DFT results

Within GGA-PBEsol, NiWTa in Ima2, #46 is found to have a K$_0$ of 272 GPa.
Within PET-OMAD-S (machine-learned potential), Rh$_2$CdMgN$_2$ in P4/mmm, #123 is found to have a K$_0$ of 150 GPa.
Pt$_8$NiFe in P2/m, #10 was studied in EAM (force field), where its K$_0$ equals 251 GPa.
Within GGA-PBEsol, Zn$_2$Cd$_4$Se$_2$Te$_3$S in P1, #1 is found to have a K$_0$ of 51 GPa.
TaScCa2O6 in P4/mmm was studied in SevenNet-0 (machine-learned potential), where its K$_0$ equals 149 GPa.
YCsSe$_2$ in R$\bar{3}$m, #166 was studied in PET-OMAD-S (machine-learned potential), where its K$_0$ equals 37 GPa.
Within EAM (force field), AuCuPd$_2$ in P4/mmm, #123 is found to have a K$_0$ of 166 GPa.
Within r²SCAN, BaMg4Ge3 in P4/mmm is found to have a K$_0$ of 52 GPa.